Calculated properties

- Si, substitutional In atom complexed with Ni at an interstitial site, global-minimum configuration found for each charge state: HSE06 ΔV_rel (q = -1, E_F = E_V) 14.9 Å3, charge-state -1 relaxation volume, Fermi level pinned to the conduction band edge 17.7 Å3, change in formation energy per unit tensile biaxial strain in the (001) plane for charge state -1 with the Fermi level at the valence band maximum -115 meV/%, strain sensitivity of the defect formation energy under [110] uniaxial tensile stress, signed minimum over orientations (q = -1, Fermi level at VBM) -58 meV/%, max ∂E_form/∂ε for [110] uniaxial stress, tension positive, maximum taken over orientations, charge state q = -1, ε_F = VBM -49 meV/%
- α-quartz SiO2, Ga substitutional on Si complexed with a Sn substitutional on Si, global-minimum configuration found for each charge state: DD-r2SCAN (remark: the pair may not be bound; not checked against measurements) ΔV_rel (q = -1, E_F = E_V) 24.0 Å3, charge-state -1 relaxation volume, Fermi level pinned to the conduction band edge 3.3 Å3, change in formation energy per unit tensile biaxial strain in the (001) plane for charge state -1 with the Fermi level at the valence band maximum -113 meV/%, strain sensitivity of the defect formation energy under [100] uniaxial tensile stress, signed minimum over orientations (q = -1, Fermi level at VBM) -79 meV/%, max ∂E_form/∂ε for [100] uniaxial stress, tension positive, maximum taken over orientations, charge state q = -1, ε_F = VBM -18 meV/%
- AlAs, Te substitutional on As complexed with an Al vacancy, global-minimum configuration found for each charge state: DD-r2SCAN (remark: the spin is unsure; not checked against measurements) relaxation volume in charge state 0 2.9 Å3, (dE_f/dε_∥)_min over orientations, (001) biaxial strain, tension positive, q = 0 -41 meV/%, largest (most positive or least negative) strain derivative of the formation energy among defect orientations, (001) biaxial tension, q = 0 -2 meV/%, lowest slope of formation energy vs. tensile strain among defect orientations, uniaxial stress along [110], charge 0 -38 meV/%, highest slope of formation energy vs. tensile strain among defect orientations, uniaxial stress along [110], charge 0 2 meV/%
- CaF2 [Fm-3m], interstitial Br, in the lowest form on its migration path: DD-r2SCAN (remark: not checked against measurements) ΔV_rel (q = -1, E_F = E_V) 38.1 Å3, charge-state -1 relaxation volume, Fermi level pinned to the conduction band edge 26.7 Å3